r²SCAN+rVV10 predicts that a single Ru adatom on Au(100) has a shortest distance to an Au atom at the transition state of the lowest-barrier hop of 2.55 Å, a height above the topmost atom of the clean surface at the saddle point of the lowest-barrier hop of 1.88 Å, a Bader charge at the saddle point of the lowest-barrier hop of 0.44 e and an absolute Hirshfeld spin moment of the adatom at the saddle point of the easiest hop of 2.92 μ_B.